Simulation summary

Formula; Space group; System; Functional; Remark; Result
LaBi2Se; Cmcm; -; rev-vdW-DF2; -; "crystal density 8.39 g/cc; energy relative to competing phases 110 meV/atom; density of states at the Fermi level 0.30 per eV per atom"
La2 S1 Te2; R-3m; -; the study of doping limits (r²SCAN+rVV10, against HSE06's band edges); -; CBM energy minus n-type Fermi-level pinning energy -0.47 eV
Fe7CrMo12O48; P1; -; r²SCAN+U; -; average volume per atom 16.2 A^3/atom
Be3N2; P63/mmc; (11-20) surface; r2SCAN; -; surface energy per unit area 1.84 J m⁻²
Ge1 La1 Ni1; P4/nmm; -; r2SCAN; -; average volume per atom 20.9 A^3/atom
As1 O5 Tl1 Zn1; Pnnm; -; r2SCAN; -; formation energy from the elements -1.21 eV per atom
C16 Cs1 Hf20 Sb8; P-3m1; -; r²SCAN+rVV10; -; formation energy from the elements -0.96 eV per atom
Al4 As2 S3; Cmc21; -; r²SCAN+rVV10; -; magnetic moment per atom 0.00 μ_B/atom
Gd1 O24 Sc15; P1; -; r2SCAN; -; "rigidity modulus 78 GPa; elastic modulus 203 GPa"
ScGeTe3; P-31m; -; r2SCAN; -; "computed smallest direct gap 1.19 eV; computed fundamental gap including spin–orbit effects 0.47 eV"
Ge1 N4 Ti1 Zn2; I-4; -; r2SCAN; -; formation energy from the elements -0.65 eV per atom
B3 Co6 Mn1; P63mc; -; r2SCAN; -; "rigidity modulus 93 GPa; elastic modulus 247 GPa"
Ag1 O3 Ta1(10-11) slab; R-3c; -; r²SCAN+rVV10; -; surface energy per unit area 1.33 J m⁻²
Cd2 Nb2 O7; Ima2; -; HSE06; -; computed smallest direct gap 4.00 eV
Y3InSe6; Pnnm; -; the study of doping limits (r²SCAN, against HSE06's band edges); -; "p-type pinning energy relative to the VBM -0.16 eV; CBM energy minus n-type Fermi-level pinning energy 0.14 eV"
LaRh2P2; P4/nmm; -; r2SCAN; -; magnetic moment per atom 0.00 μ_B/atom
Cs1 Ir4 La1 Si4; P4/nmm; -; r2SCAN; -; bulk elastic modulus 73 GPa
Ba2DyTaO6; I4/m; neutral O vacancy; r2SCAN; 4f moments left out; vacancy-induced change in total magnetic moment 0.00 μ_B
La2Ni7Al3; P2/m; interstitial He; r2SCAN; in a cell of 24 atoms; "binding energy for single-He insertion -1.97 eV; volume change on inserting one He atom 5.3 Å3"
N8 Sc4 W1 Zr3; R-3m; -; PBEsol; -; "rigidity modulus 171 GPa; elastic modulus 420 GPa"
Al1 Ca1 La1 O6 Si1; F-43m; -; r2SCAN; -; "rigidity modulus 148 GPa; elastic modulus 363 GPa"
As1 Cs7 Te2(010) slab; Cm; -; r²SCAN+rVV10; the crystal distorts in a learned potential; "semi-local DFT ionization potential (IP) 1.86 eV; electron affinity at the semilocal level 1.26 eV"
Be1 Se4 Zn3; I-42m; -; r²SCAN+rVV10; -; "crystal density 5.16 g/cc; energy relative to competing phases 9 meV/atom; atomization energy per atom 3.32 eV per atom"
Hf2 In2 N1; R-3m; -; r2SCAN; -; computed energy band gap 0.00 eV
Au3 Mg4 Na3 O12 Sb2; C2/m; -; r2SCAN; -; computed energy band gap 1.12 eV
Br6 Na3 Y1(100) slab; P21/c; -; r2SCAN; -; surface energy per unit area 0.20 J m⁻²
B3 Hf1 Mg1; R-3m; -; r2SCAN; -; formation energy from the elements -0.68 eV per atom
Ga3 Li2 Ni2(010) slab; C2/m; non-spin-polarized; r2SCAN; -; surface energy per unit area 0.79 J m⁻²
Fe1 Ge3 Mn4(0001) slab; P-31m; -; r2SCAN; -; surface energy per unit area 1.27 J m⁻²
ScCuSn; P63mc; -; HSE06; -; "crystal density 6.55 g/cc; energy relative to competing phases -116 meV/atom"
In1 Sc1 Se2; P63/mmc; start: r²SCAN; GW (G₀W₀@r²SCAN); -; computed energy band gap 0.80 eV
MoFe4Ge4; I4/m; -; r2SCAN; -; magnetic moment per atom 0.00 μ_B/atom